We ran vdW-DF on BaSr2PdO5 (Immm) and found that its DOS near E_F (about ±0.2 eV) is 0.355 states/eV per atom.